When Ag2BaGeS4 (I-42m) is measured, the band gap is 2.12 eV (tetragonal).
Task: estimate the HSE06 result for Ag2BaGeS4 in I-42m, tetragonal.
Answer: calculated minimum direct energy gap 2.08 eV and calculated energy gap including spin-orbit interaction 1.64 eV

Task: estimate the HSE06 result for InAuSe2 in Ibam, orthorhombic.
Answer: calculated minimum direct energy gap 2.10 eV and calculated energy gap including spin-orbit interaction 2.00 eV

Q: What does HSE06 give for stannite-type InZn2CuS4?
A: The calculated minimum direct energy gap is 2.09 eV.

Task: estimate the r2SCAN+rVV10 result for Zr2HfSe6 in P-3m1, trigonal.
Answer: calculated minimum direct energy gap 1.35 eV

Task: estimate the HSE06 result for Ba2Cu2S3 in C2/m.
Answer: calculated minimum direct energy gap 1.99 eV

Task: estimate the HSE06 result for VBa4N4 in P-1, triclinic.
Answer: calculated minimum direct energy gap 0.46 eV and calculated energy gap including spin-orbit interaction 0.37 eV

Task: estimate the HSEsol result for AlGaSb2 in R3m, rhombohedral.
Answer: calculated minimum direct energy gap 1.04 eV, calculated energy gap including spin-orbit interaction 0.81 eV, density ρ 4.97 g/cm^3 and energy above the convex hull of competing phases 3 meV per atom

Experimentally, La2SiO5 (P21/c) has an optical gap of 4.94 eV (undoped, indirect Tauc plot, diffuse reflectance).
Q: What does HSE06 give for monoclinic La2SiO5?
A: The calculated minimum direct energy gap is 6.27 eV, the calculated energy gap including spin-orbit interaction is 6.20 eV, the density ρ is 5.45 g/cm^3 and the energy above the convex hull of competing phases is -35 meV per atom.

Q: What does HSE06 give for V2O11Se2 in C2/c, monoclinic?
A: The calculated minimum direct energy gap is 3.74 eV, the density ρ is 3.53 g/cm^3 and the energy above the convex hull of competing phases is 37 meV per atom.

Q: What does HSE06 give for TiK2TeO6 in P-31c, trigonal?
A: The calculated minimum direct energy gap is 4.07 eV and the calculated energy gap including spin-orbit interaction is 3.99 eV.

Task: estimate the HSE06 result for Rb2WO8 in P2_1/c, monoclinic.
Answer: calculated minimum direct energy gap 4.25 eV

Task: estimate the HSE06 result for CrBiCa2O6 in Cmc2_1, orthorhombic.
Answer: calculated minimum direct energy gap 2.47 eV

Task: estimate the HSE06 result for In2ZnCu2S5 in C222_1, orthorhombic.
Answer: calculated minimum direct energy gap 1.49 eV and calculated energy gap including spin-orbit interaction 1.48 eV

Q: What does HSE06 give for CH3ON5 in Cc, monoclinic?
A: The calculated minimum direct energy gap is 4.49 eV.

Task: estimate the HSE06 result for beta-PtO2 in Pnnm.
Answer: calculated minimum direct energy gap 2.25 eV

Task: estimate the HSE06 result for Dy2CaTe4 in C2/m, monoclinic (remark: 4f levels left out).
Answer: calculated minimum direct energy gap 1.90 eV and calculated energy gap including spin-orbit interaction 1.28 eV